Simulation summary

With AM05, we obtain for AuPd (space group Pmmn) (remark: doubtful) an average electron speed at the Fermi level of 3.206 10⁵ m/s. As measured, SiC (3C, F-43m) at ambient pressure has a smallest direct gap of 6.0 eV (298 K). Calculations on silicon carbide (SiC) (space group Imm2, no. 44) (at 4 GPa) with AK13 yield a calculated minimum direct energy gap of 2.513 eV.